DFT results

Calculations on Ga₄P₃As [Amm2, orthorhombic] (+2.25% uniaxial strain along [100]) with PBEsol yield a d_max from P to its first coordination shell of 2.396 Å and an average transverse strain of -0.519 %.
Calculations on WP2 [Cmc21] with PBE yield a d_max from P to its first coordination shell of 2.169 Å.
With PBEsol, we obtain for Ga₂NP [Cm, monoclinic] (+0.5% uniaxial strain along [001]) a d_max from P to its first coordination shell of 2.357 Å and an average transverse strain of -0.119 %.
Calculations on ZnAl₂P₂I₂ [C2, monoclinic] (+2% biaxial strain in the (001) plane) with PBE yield a d_max from P to its first coordination shell of 2.337 Å and a strain perpendicular to the (001) plane of -1.379 %.
Calculations on Ga4P2AsSb [Pmm2] (-1% biaxial strain in the (100) plane) with PBE yield a d_max from P to its first coordination shell of 2.424 Å and a strain perpendicular to the (100) plane of 0.525 %.
Calculations on In₄GaP₅ [Imm2, orthorhombic] (-2.4% uniaxial strain along [001]) with r2SCAN yield a d_max from P to its first coordination shell of 2.553 Å and an average transverse strain of 0.849 %.
With PBEsol, we obtain for Na4TiP2O9 [Cmme] (+1% uniaxial strain along [001]) a d_max from P to its first coordination shell of 1.577 Å and an average transverse strain of -0.225 %.
Calculations on In₄Ga₂P₃As₃ [Cm, monoclinic] (-2.25% uniaxial strain along [001]) with PBEsol yield a d_max from P to its first coordination shell of 2.544 Å and an average transverse strain of 0.591 %.
Calculations on TaNbAsP [Imm2, orthorhombic] (+3% uniaxial strain along [100]) with PBEsol yield a d_max from P to its first coordination shell of 2.563 Å and an average transverse strain of -0.914 %.
With PBE, we obtain for BaPSe₃ [P2₁/c, monoclinic] (+0.8% uniaxial strain along [001]) a d_max from P to its first coordination shell of 2.273 Å and an average transverse strain of -0.274 %.
With PBEsol, we obtain for B₈N₇P [Pm, monoclinic] (+1.6% uniaxial strain along [010]) a d_max from P to its first coordination shell of 1.844 Å and an average transverse strain of -0.196 %.
With PBE, we obtain for ReCoP [Pnma] a d_max from P to its first coordination shell of 2.653 Å.
Calculations on MnP-type tungsten phosphide [Pnma, orthorhombic] with PBE yield a d_max from P to its first coordination shell of 2.803 Å.
Calculations on Ta₂AsP [Imm2, orthorhombic] (-3% biaxial strain in the (001) plane) with r2SCAN yield a d_max from P to its first coordination shell of 2.512 Å and a strain perpendicular to the (001) plane of 3.088 %.
Calculations on Mg₂Zn₂Si₄P₃N₅ [P1, triclinic] (+1% uniaxial strain along [100]) with PBE yield a d_max from P to its first coordination shell of 2.408 Å and an average transverse strain of -0.262 %.
With PBE, we obtain for Ga₄PAsSb₂ [Pm, monoclinic] (-1.2% uniaxial strain along [100]) a d_max from P to its first coordination shell of 2.468 Å and an average transverse strain of 0.379 %.
Calculations on GaAlNP [Pmm2, orthorhombic] (-0.5% biaxial strain in the (001) plane) with PBE yield a d_max from P to its first coordination shell of 2.315 Å and a strain perpendicular to the (001) plane of 0.533 %.
With PBEsol, we obtain for Pt2InP [Pmn21] (-1% uniaxial strain along [001]) a d_max from P to its first coordination shell of 2.690 Å and an average transverse strain of 0.425 %.
With PBEsol, we obtain for InGaPSb [Pmm2, orthorhombic] (+1% biaxial strain in the (001) plane) a d_max from P to its first coordination shell of 2.578 Å and a strain perpendicular to the (001) plane of -0.992 %.
Calculations on Nb₃AsP₂ [Cm, monoclinic] (+1% biaxial strain in the (010) plane) with r2SCAN yield a d_max from P to its first coordination shell of 2.579 Å and a strain perpendicular to the (010) plane of -0.861 %.
With rev-vdW-DF2, we obtain for GaB3N3P [Pmm2] (at 8 GPa) a d_max from P to its first coordination shell of 1.875 Å and a relative volume change of -14.06 %.
With PBE, we obtain for InAl₂PAs₂ [Imm2, orthorhombic] (-2.4% biaxial strain in the (010) plane) a d_max from P to its first coordination shell of 2.537 Å and a strain perpendicular to the (010) plane of 1.626 %.
Calculations on boron thiophosphate [I222, orthorhombic] (+3.6% biaxial strain in the (001) plane) with r2SCAN+D3(BJ) yield a d_max from P to its first coordination shell of 2.057 Å and a strain perpendicular to the (001) plane of -3.689 %.
Calculations on In₅GaP₆ [Pm, monoclinic] (-3% uniaxial strain along [010]) with LDA yield a d_max from P to its first coordination shell of 2.559 Å and an average transverse strain of 0.823 %.